We ran DFT-LDA on Al2AgLiS4 (space group #82) and found that its directional harmonic mean hole mass ⟨1/m_h*⟩⁻¹ is 1.583 m0.
When PbSr2 (space group #225) is calculated with SCAN, the directional harmonic mean hole mass ⟨1/m_h*⟩⁻¹ is 0.498 m0.
We ran TASK on B4PAsSb2 (space group #38) and found that its directional harmonic mean hole mass ⟨1/m_h*⟩⁻¹ is 0.190 m0.
We ran MGGAC on RhPTe (space group P213) and found that its directional harmonic mean hole mass ⟨1/m_h*⟩⁻¹ is 0.316 m0.
We ran r²SCAN on AlAuSe2 (space group #84) and found that its directional harmonic mean hole mass ⟨1/m_h*⟩⁻¹ is 0.717 m0.
When Cd4SeS2Te (space group #6) is calculated with TM, the directional harmonic mean hole mass ⟨1/m_h*⟩⁻¹ is 0.293 m0 and the formation energy referenced to the Pm phases of Cd4Se3Te and Cd4S3Te is -2.554 meV atom⁻¹.
When Mg2AgInSe4 (space group Cm) is calculated with r²SCAN (remark: doubtful), the directional harmonic mean hole mass ⟨1/m_h*⟩⁻¹ is 0.731 m0.
When Zn2HgCdSe3Te (space group #1) is calculated with WC (remark: doubtful: the gap is so narrow that the bands may be inverted), the directional harmonic mean hole mass ⟨1/m_h*⟩⁻¹ is 0.072 m0.
When Be3CdTe4 (space group #25) is calculated with r²SCAN (remark: doubtful), the directional harmonic mean hole mass ⟨1/m_h*⟩⁻¹ is 0.361 m0.
When AgLuOSe (space group #129) is calculated with rMS-RPBEl (remark: doubtful), the directional harmonic mean hole mass ⟨1/m_h*⟩⁻¹ is 0.405 m0.
We ran DFT-LDA on Zn2SrBa3P2Sb2 (space group #6) and found that its directional harmonic mean hole mass ⟨1/m_h*⟩⁻¹ is 0.173 m0.
We ran r²SCAN on In2CdSiAs2P2 (space group #42) and found that its directional harmonic mean hole mass ⟨1/m_h*⟩⁻¹ is 0.277 m0, its highest zone-center phonon frequency of the computed cell is 441.0 cm-1 and its formation energy referenced to the I-42m phases of CdIn2SiAs4 and CdIn2SiP4 is 6.036 meV atom⁻¹.
When La3KCs2TeSe5 (space group #8) is calculated with r²SCAN, the directional harmonic mean hole mass ⟨1/m_h*⟩⁻¹ is 0.711 m0, the highest zone-center phonon frequency of the computed cell is 161.3 cm-1 and the formation energy referenced to the C2/m phases of Cs2KLa3Te6 and Cs2KLa3Se6 is 5.142 meV atom⁻¹.
We ran TM on PbHf2Sr3O9 (space group #164) and found that its directional harmonic mean hole mass ⟨1/m_h*⟩⁻¹ is 1.226 m0.
When VBiSrBaO6 (space group #146) is calculated with GGA-PBEsol, the directional harmonic mean hole mass ⟨1/m_h*⟩⁻¹ is 0.862 m0.
We ran GGA-PBEsol on TaNa3O4 (space group #12) (remark: doubtful) and found that its directional harmonic mean hole mass ⟨1/m_h*⟩⁻¹ is 1.522 m0.
We ran r²SCAN on Sn3MgO4 (space group #38) and found that its directional harmonic mean hole mass ⟨1/m_h*⟩⁻¹ is 0.774 m0.
We ran r²SCAN on Pb4SSeTe2 (space group R3m) and found that its directional harmonic mean hole mass ⟨1/m_h*⟩⁻¹ is 0.888 m0.
We ran AM05 on Al2InSbAs2 (space group #156) and found that its directional harmonic mean hole mass ⟨1/m_h*⟩⁻¹ is 0.116 m0.
When SrLiAs (space group P-6m2) is calculated with r²SCAN+SOC, the directional harmonic mean hole mass ⟨1/m_h*⟩⁻¹ is 0.522 m0.
When Na2Rb4AsP (space group #187) is calculated with r²SCAN, the directional harmonic mean hole mass ⟨1/m_h*⟩⁻¹ is 1.011 m0.
When Al4PAsSb2 (space group #121) is calculated with TASK, the directional harmonic mean hole mass ⟨1/m_h*⟩⁻¹ is 0.276 m0.
We ran DFT-LDA on HgZn2PI3 (space group #6) and found that its directional harmonic mean hole mass ⟨1/m_h*⟩⁻¹ is 0.554 m0.
We ran GGA-PBEsol on GaIrNbLi (space group #216) and found that its directional harmonic mean hole mass ⟨1/m_h*⟩⁻¹ is 0.237 m0, its G_VRH is 88.19 GPa, its polycrystalline Young's modulus (Hill) is 228.4 GPa, its stiffness matrix element C11 is 250.7 GPa and its stiffness matrix element C12 is 153.5 GPa.